Computed values

compound  space group  system  functional  result  experiment
hexagonal Al3Li4NbO8  P6_3/mmc  -  r²SCAN, with a core hole  mean O 1s BE (with core hole) 530.87 eV; span of 1s XPS binding energies over all oxygen sites 0.47 eV  -
orthorhombic Ge5Nb19  Pmmm  (101) facet  r²SCAN  surface energy σ 2.2 J/m2  -
VO2  P4/nmm  -  r²SCAN+U  calculated direct band gap 2.27 eV  -
triclinic CrNO2Ti  P-1  -  r²SCAN  V/N 10 Å3/atom  -
orthorhombic Ba3ClGaS4  Pnma  -  r²SCAN  magnetization M 0.0 Bohr magnetons per atom  -
V2WO8  P212121  -  r²SCAN+U  shear modulus μ 40 GPa; E-modulus 91 GPa  -
rhombohedral F3NbO3Ta  R3m  -  r²SCAN  mass per unit volume 5.04 g/cm^3; E_hull (compound itself excluded from the hull) 20 meV atom⁻¹; cohesive energy (E_coh) 6.39 eV per atom; density of states at the Fermi level 0.23 per eV per atom  -
monoclinic Cr2O5Ti  C2/c  -  r²SCAN+U  calculated direct band gap 2.05 eV  -
PbBi3  P-3m1  -  r²SCAN+rVV10  magnetization M 0.0 Bohr magnetons per atom  -
trigonal BaBi6O  P-3m1  -  r²SCAN  ΔEf -0.6 eV per atom  -
cubic AlIrLiTa  F-43m  -  r²SCAN  V/N 14 Å3/atom  -
ZnSeO3  Pnma  -  the Bethe-Salpeter equation (on r²SCAN's bands)  lowest singlet exciton binding energy from the Bethe–Salpeter equation 0.668 eV; energy separation from S1 to the first bright excitonic state 119 meV; splitting between the lowest singlet and the first non-dark singlet 119 meV; exciton singlet–triplet splitting 531.8 meV  -
rhombohedral molybdenum(IV) telluride (MoTe2)  R-3m  (0001) facet  r²SCAN+rVV10  ionisation energy 5.0 eV  MoTe2 (P63/mmc): ionisation energy 4.9 eV ((0001) face, photoemission)
Cs2PbGe  R3  (11-23) surface  r²SCAN  surface energy σ 0.2 J/m2  -
monoclinic Ge3HfO8  C2/m  -  HSE06  calculated energy gap 4.0 eV  -
trigonal CaGe2S2  P-3m1  -  PBEsol  K0 54 GPa  -